Simulation summary

orthorhombic MgCd2S3 [Cmc21, no. 36] | r²SCAN | vibrational Helmholtz free energy at 50 K 36 meV/atom | vibrational Helmholtz free energy at 100 K 32 meV/atom | vibrational Helmholtz free energy at 200 K 13 meV/atom | vibrational Helmholtz free energy at 298 K -16 meV/atom | vibrational Helmholtz free energy at 600 K -147 meV/atom | vibrational Helmholtz free energy at 1000 K -379 meV/atom
tetragonal Sr3Mn2O6 [I4/mmm, no. 139], for T = 300 K | r²SCAN+U | κ_L,a 6.6 W m-1 K-1 | lattice thermal conductivity along the b axis 6.6 W m-1 K-1 | κ_L along c 4.2 W m-1 K-1
monoclinic Pu(SO4)(TeO3) [P21/c, no. 14] | r²SCAN+rVV10 and HSE06 | strongest infrared line wavenumber 1099 cm-1 | maximum IR mode intensity 1313 km/mol | sum of infrared (IR) band intensities 9160 km/mol | max. polar LO freq. 1264 cm-1
SrCaZr2O6 [Cmmm], holes | HSE06 + spin-orbit coupling | thermopower at 600 K for a doping level of 1e+18 cm⁻³ 745 μV/K | thermopower at 600 K for a doping level of 1e+19 cm⁻³ 547 μV/K | thermopower at 600 K for a doping level of 1e+20 cm⁻³ 354 μV/K | thermopower at 600 K for a doping level of 1e+21 cm⁻³ 187 μV/K
orthorhombic Zn(AsF6)F [Imma, no. 74] | r²SCAN | vibrational Helmholtz free energy at 50 K 60 meV/atom | vibrational Helmholtz free energy at 100 K 57 meV/atom | vibrational Helmholtz free energy at 200 K 44 meV/atom | vibrational Helmholtz free energy at 298 K 22 meV/atom | vibrational Helmholtz free energy at 600 K -80 meV/atom | vibrational Helmholtz free energy at 1000 K -271 meV/atom
monoclinic BaLaAlS4 [P21/m, no. 11] | r²SCAN+rVV10 (remark: has imaginary modes; without LO-TO splitting) | highest phonon wavenumber at q = 0 (without LO–TO splitting) 487 cm-1
trigonal LaCuZnP2 [P3m1, no. 156], for T = 300 K | r²SCAN | cubic force at classical thermal amplitudes (% of harmonic) 20 | percentage share of four-phonon interactions in the scattering of heat-conducting phonons 25 | wave-like tunneling share of κ_L in percent 2
monoclinic HfZr2Pd4As4 [Pm, no. 6] | HSE06 + spin-orbit coupling | S_undoped(300 K) -4 μV/K | S_undoped(600 K) -2 μV/K | S_undoped(900 K) 2 μV/K